First-principles data

Within r2SCAN+rVV10, the etch step F2(g) → 2 F (each on 1 Si) (F2 breaking its F-F bond) on unpassivated (100) surface of silicon with p(2×2)-ordered asymmetric dimers (1.18 nm² supercell) is found to have a zero-point term in the energy of reaction, referenced to the separated reactants of 0.08 eV.